Within GLLB-SC, cadmium cyanamide (CdCN2) (space group R-3m) (remark: doubtful) is found to have a mean electron mass of 0.74 m_e.